With GFN1-xTB (tight binding), we obtain for AlInP$_2$ (P3m1, trigonal) (-0.5% isotropic strain within the (0001) plane) a strain energy E$_s$ of 0.516 meV per atom and a mean in-plane stress σ$_∥$ (positive = tensile) of -0.677 GPa.
With r2SCAN, we obtain for O$_9$PbSr$_2$Ti$_3$ (P4/mmm, tetragonal) (+0.5% isotropic strain within the (001) plane) an average electron effective mass of 0.66 m₀.
Calculations on CoGe$_4$Ni$_2$Pd (Pm, monoclinic) (-3.6% isotropic strain within the (001) plane) with PET-OMat-S (machine-learned potential) yield a strain energy E$_s$ of 22.79 meV per atom and a mean in-plane stress σ$_∥$ (positive = tensile) of -7.157 GPa.
With PBEsol, we obtain for C$_3$GeSi$_2$ (I$\bar{4}$m2, tetragonal) a calculated E$_{gap}$ of 1.32 eV.
Calculations on Au$_6$B$_2$Gd$_3$Pt (R$\bar{3}$m, rhombohedral) with PBE+U yield a calculated band gap on the k-point mesh, which may exceed the true gap (0 if below 0.1 eV) of 0.00 eV.
Calculations on FeCrSiGe (P21) (+1% biaxial strain in the (100) plane, other dimensions held) with LDA yield a calculated E$_{gap}$ of 0.00 eV.
With LDA, we obtain for cubic BaZrO3 (Pm-3m) (+1.6% uniaxial strain along [111], other dimensions held) a calculated lowest direct band-gap energy E$_{dir}$ of 3.230 eV. In the lab, unstrained BaZrO3 (cubic perovskite, Pm-3m) shows a smallest direct gap of 5.3 eV (Γ-Γ).
Calculations on AuCl$_3$Cu$_2$ (P$\bar{3}$m1, trigonal) with PBEsol yield a crystal density of 7.013 g/cc, an avg. NN distance r$_{NN}$ of 2.497 angstrom, a cell length a of 3.387 angstrom, a lattice parameter c of 10.26 angstrom and an average distance from the Cu site to its 6 nearest neighbors of 2.461 angstrom.
Calculations on Cd$_4$S$_4$SeZn (Cm, monoclinic) (-2.4% strain applied along the [010] axis) with HSE06@PBE yield a calculated lowest direct band-gap energy E$_{dir}$ of 1.842 eV.
Calculations on GeO$_4$Si (I$\bar{4}$, tetragonal) (+1.5% isotropic strain within the (110) plane) with rigid-ion Morse (force field) (remark: doubtful) yield an atomic volume of 19.0 Å3/atom.
Calculations on BiS$_3$ (R3m, rhombohedral) with MACE-MPA-0 (machine-learned potential) yield an enthalpy of formation of 0.19 eV per atom.
With SevenNet-l3i5 (machine-learned potential), we obtain for C$_4$NbTi$_7$ (R3m, rhombohedral) an atomic volume of 13.5 Å3/atom.
Calculations on AlCSiZr (R3m, rhombohedral) with PBEsol yield an electronic density of states near the Fermi level (within about 0.2 eV) of 0.413 states/eV per atom and a mean Fermi speed of 4.610 10⁵ m/s.
With HSE06@PBE, we obtain for Li$_6$MoO$_8$Si (Pm, monoclinic) a calculated lowest direct band-gap energy E$_{dir}$ of 4.680 eV.
Calculations on Nb$_3$Si$_4$Zr (Pmm2, orthorhombic) with PBE yield an atomic volume of 16.5 Å3/atom.
Calculations on CaIn (Pm-3m) (-1% uniaxial strain along [111]) with PET-MAD-S 1.6 (machine-learned potential) yield an atomic volume of 27.9 Å3/atom.
Calculations on H$_2$Li$_2$OSe (Pm, monoclinic) with LDA (remark: doubtful) yield a reciprocal of the direction-averaged inverse hole effective mass of 0.556 m₀.
Calculations on ScTaN2 (P63/mmc) (+0.75% shear strain between [11-20] and [0001]) with rev-vdW-DF2 yield an electronic density of states near the Fermi level (within about 0.2 eV) of 0.016 states/eV per atom.
Calculations on c-hafnium oxide with revPBE yield an enthalpy of formation of -3.20 eV per atom. Experiment gives HfO2 (monoclinic, P21/c) a formation enthalpy of -1144.7 kJ/mol (298 K).
Calculations on GaNbO4 (C2/m) (-0.75% biaxial strain in the (010) plane) with PBEsol yield a distance from O to its farthest first-shell neighbor of 2.162 angstrom and an out-of-plane strain normal to (010) of 0.613 %.
With PET-OMAD-S (machine-learned potential), we obtain for C$_3$NbSiV$_3$ (Immm, orthorhombic) a lowest zone-center optical phonon frequency (negative if imaginary) of -104.9 cm⁻¹.
Calculations on 4H-zinc sulfide (P6$_3$mc, hexagonal) (initial space group P63mc) with MACE-MPA-0 (machine-learned potential) yield an enthalpy of formation of -0.81 eV per atom. In the lab, ZnS (sphalerite, F-43m) shows a formation enthalpy of -202.9 kJ/mol (298 K).
Calculations on B$_3$FeNi$_3$ (Cc, monoclinic) (+0.8% isotropic strain within the (001) plane) with PBE yield an atomic volume of 8.6 Å3/atom.
With LDA, we obtain for As$_3$Cr$_2$Hg$_4$I$_3$ (Pm, monoclinic) (FM spin arrangement) an atomic volume of 29.0 Å3/atom.